First-principles data

r2SCAN predicts that beryllium telluride (F$\bar{4}$3m, cubic) (under uniaxial tension along [100], all other stress components relaxed) has a bond distance r_Be–Te (bond with the largest elongation, ε$_{tensile}$ = 27.5%) of 2.643 Å.